{"compound": "In on free-standing pristine graphene under +4% biaxial strain (tensile)", "system": "where the adatom comes to rest", "method": "r2SCAN+rVV10", "Bader charge of In [e]": 0.71, "shortest In-C distance [angstrom]": 2.81}